Computed values

Within r²SCAN+D3(BJ), ZnGa2GeO6 [P-3m1] (remark: doubtful: the gap is so narrow that the bands may be crossed or inverted) is found to have a computed energy band gap of 0.14 eV.
Within r2SCAN, HgZn4Se4Te [Imm2] is found to have a V/N of 25.1 Å^3/atom.
Within rVV10, PtNiTe4 [P2/m] (remark: without LO-TO splitting) is found to have a top zone-centre optical mode of 194 cm-1.
KNa2AsS4 [I-42m] was studied in LDA, where its formation energy from the elements equals -0.88 eV/atom.
Within r2SCAN, cuprite (Cu2O) (shear strain of +3% between the [110] and [001] directions) is found to have a strain energy of 0.238 meV atom⁻¹ and a shear stress τ of 0.201 GPa.
Within SevenNet-0+D3(BJ) (machine-learned potential), In3GaSe3S [Cm] (+1.5% [001] uniaxial strain) (remark: without LO-TO splitting) is found to have a top zone-centre optical mode of 265 cm-1.
Sr3Sc2O5S [P4/mmm] (+2.25% (001) biaxial strain) was studied in r²SCAN+D3(BJ) (remark: without LO-TO splitting), where its top zone-centre optical mode equals 754 cm-1.
Within SevenNet-0 (machine-learned potential), Ca4TeSF4 [C2/m] is found to have a bulk modulus B0 of 48 GPa.
Tl2PdCl3Br [Amm2] was studied in r²SCAN+SOC, where its formation energy from the elements equals -0.92 eV/atom.
ZnIn2SnO6 [R-3] was studied in HSE06, where its computed energy band gap equals 2.83 eV.
SrAg2P4 [I4/mmm] was studied in mBEEF, where its density of states within about 0.2 eV of the Fermi energy equals 0.324 states/eV per atom.
Within r2SCAN, La4Ni2Zn2BC [I4/mmm] is found to have a lowest q = 0 optical phonon frequency ν_opt (minus sign if imaginary) of 24.00 cm-1.
Within HSE06, TaCoNi [Imma] is found to have a formation energy from the elements of 0.08 eV/atom.
Within PBEsol, Sr2ZnCd3Ge2Si2 [C2] is found to have a formation energy from the elements of -0.30 eV/atom.
Ca3Zn2Ga [P4/mmm] (+1% biaxial strain in the (100) plane, other dimensions held) was studied in r²SCAN+SOC, where its density of states within about 0.2 eV of the Fermi energy equals 0.496 states/eV per atom, its strain energy equals 1.270 meV atom⁻¹ and its average of the two in-plane principal stresses (tension taken as positive) equals 0.870 GPa.
AlB3N4 [P-4m2] (+3.6% (001) biaxial strain) was studied in HSE06+BSE, where its real part of the complex refractive index at 589 nm with excitonic effects equals 2.176.
Ga3Al2BAs6 [P3m1] was studied in GFN1-xTB (tight binding), where its second-order elastic constant C44 equals 27.00 GPa, its VRH Poisson's ratio equals 0.313, its estimated Vickers hardness (empirical correlation) equals 4.566 GPa, its longitudinal wave speed cL in a polycrystal equals 4.866 km/s, its isotropic aggregate VS equals 2.541 km/s and its θD from the mean sound velocity equals 304.9 K.
Sr3Mg2Cu2As4 [P-3m1] was studied in PBEsol, where its me* equals 0.62 m_e.
Within revTPSS, HfSb2 [P4/nmm] (remark: doubtful: it includes the strain energy of another functional's geometry) is found to have a formation energy from the elements of -0.44 eV/atom.
Within PET-OMAD-S (machine-learned potential), TaZrMoP3 [R3] is found to have a bulk modulus B0 of 180 GPa.
BaScCuTe3 [Cmcm] was studied in PBEsol (remark: without LO-TO splitting), where its top zone-centre optical mode equals 215 cm-1.
Within HSE03, Cd5S4Se [R3m] is found to have a computed lowest direct bandgap of 1.488 eV.
LiRh2NiC [P4/mmm] was studied in rev-vdW-DF2, where its V/N equals 12.0 Å^3/atom.
In the lab, unstrained MnNiO3 (R-3) shows a saturation moment per atom of 0.088 μB (298 K, room temperature, not ground state). Within HSE06, ilmenite-type MnNiO3 (-3% (0001) biaxial strain) is found to have a magnetization M of 0.20 Bohr magnetons per atom.
ScAl5N6 [P-4m2] was studied in MS1, where its formation energy from the elements equals -1.47 eV/atom.
Within PET-OMat-S (machine-learned potential), Ir4PdPt3 [I4/mmm] (on the lattice of Co4PdPt3) (remark: without LO-TO splitting) is found to have a top zone-centre optical mode of 277 cm-1.
Within HSE06, PbCdSSe [C2/m] is found to have a computed lowest direct bandgap of 1.543 eV.
Within r2SCAN, K2Na2TiTe4 [C222] (biaxially strained by +2% in the (100) plane, cell otherwise fixed) (remark: without LO-TO splitting) is found to have a top zone-centre optical mode of 288 cm-1.
ZrHfMo [I4mm] was studied in MACE-MPA-0 (machine-learned potential), where its VRH shear modulus G equals 31.02 GPa, its Young's modulus E in the Hill approximation equals 85.49 GPa, its second-order elastic constant C11 equals 185.8 GPa, its second-order elastic constant C12 equals 91.31 GPa, its second-order elastic constant C13 equals 86.52 GPa and its second-order elastic constant C33 equals 153.8 GPa.
TiW2Co [Imm2] was studied in HSEsol, where its lowest q = 0 optical phonon frequency ν_opt (minus sign if imaginary) equals 150.3 cm-1.
Within r²SCAN+D3(BJ), LiYTe2 [R3m] is found to have a crystallographic density Dx of 4.011 g/cm^3, an avg. NN distance rNN of 2.837 Å, an a-axis length of 4.746 Å, a lattice parameter c of 22.35 Å and a ⟨d⟩ from the Li site to its 3 NNs of 2.781 Å.
Within PBEsol, AuBiO2 [C2/m] is found to have a me* of 0.27 m_e.